TaMo3C2N2 in No. 156 | LDA (remark: doubtful: it includes the strain energy of another functional's geometry) | formation enthalpy: -0.69 eV atom⁻¹